First-principles data

When Ni$_{16}$GeSi$_{15}$O$_{48}$ (space group P1) is calculated with r²SCAN+U, the volume is 10.8 A^3/atom.
We ran DFT-r2SCAN on Gd2HgS4 (space group I-42d) and found that its volume is 25.4 A^3/atom.
We ran DFT-r2SCAN on BeCu4Ho (space group P-6m2, no. 187) and found that its volume is 13.8 A^3/atom.
When MgZnSi$_{2}$As$_{4}$ (space group I$\bar{4}$) is calculated with DFT-r2SCAN, the volume is 22.4 A^3/atom.